Sn<sub>4</sub>AuCo (P4/mmm); r2SCAN; D(E<sub>F</sub>): 0.39 per eV per atom
Pd<sub>3</sub>MnBi<sub>2</sub>O<sub>8</sub> (P-1); r2SCAN+U; stiffness matrix element C<sub>11</sub>: 151 GPa; stiffness matrix element C<sub>12</sub>: 73.5 GPa; stiffness matrix element C<sub>13</sub>: 64.7 GPa; stiffness matrix element C<sub>22</sub>: 231 GPa; stiffness matrix element C<sub>23</sub>: 87.2 GPa; stiffness matrix element C<sub>33</sub>: 213 GPa
RuSr<sub>2</sub>KO<sub>5</sub> (Immm); r2SCAN; CBM effective mass: 3.30 m₀
CoMgCl<sub>4</sub> (P2/m); HSE06; maximum absolute site-projected moment within Co spheres: 2.69 μ_B
wurtzite-stannite CdLi<sub>2</sub>GeS<sub>4</sub>; r2SCAN with spin–orbit coupling; VB spin splitting: 0.00 meV; spin-splitting coefficient α<sub>VB</sub>: 0.05 eV Å; conduction-band spin splitting Δ<sub>c</sub>: 0.00 meV
Sn<sub>2</sub>In<sub>2</sub>Au<sub>3</sub> (C2/m); r2SCAN; product of resistivity and electron mean free path along the least favourable axis: 18.8 ×10⁻¹⁶ Ω m²
IrCs<sub>3</sub>F<sub>7</sub> (P4/mbm); r2SCAN; formation energy from the elements: -2.52 eV atom⁻¹
GaMn<sub>2</sub>MoN (P4/mmm); r2SCAN; product of resistivity and electron mean free path along the least favourable axis: 33.1 ×10⁻¹⁶ Ω m²